Calculated properties

monoclinic SnPtS₃Se (Cm, #8); HSE06+D3(BJ); calculated largest spacing between adjacent energy levels near the Fermi level 1.821 eV; calculated gap between the highest occupied and lowest unoccupied levels 1.821 eV